First-principles data

## SrSc2Pt9 [R-3m]
r2SCAN meta-GGA results
absorptive part ε2 of the interband dielectric function averaged from 800 to 2500 nm: 50

## Zr6MnTe2 [P-62m, #189]
r2SCAN meta-GGA results
absorptive part ε2 of the interband dielectric function averaged from 800 to 2500 nm: 40

## Y3IrPtAl2Sn2 [Amm2, #38]
r2SCAN meta-GGA results
absorptive part ε2 of the interband dielectric function averaged from 800 to 2500 nm: 24

## ScHfGa4 [Immm, #71]
r2SCAN meta-GGA results
absorptive part ε2 of the interband dielectric function averaged from 800 to 2500 nm: 32